- cubic ZrRhZnIn (F4̄3m), neutral Zn monovacancy (VZn), calculated in a cell of 32 atoms: DFT-PBEsol density of electronic states g(E) within roughly 0.4 eV on either side of the Fermi level 0.515 states/eV per atom
- tetragonal Ta₂Ru₃Co₃ (P4mm): DFT-HSE06 density of electronic states g(E) within roughly 0.4 eV on either side of the Fermi level 0.625 states/eV per atom